DFT results

Compound, Space group, Functional, Remark, Pugh ratio (K/G), P-wave velocity VP [km/s], Transverse acoustic velocity [km/s], Debye velocity [km/s], TD [K], Theoretical minimum κL [W/(m K)]
orthorhombic V₃NiPt₄, Pmmm, r²SCAN, "metallic, and in good metals electrons carry most of the heat", 1.85, 5.04, 2.82, 3.14, 388, 1.0
orthorhombic HfCoNiPt, Pmmm, r²SCAN, "metallic, and in good metals electrons carry most of the heat", 1.84, 4.96, 2.78, 3.10, 384, 1.0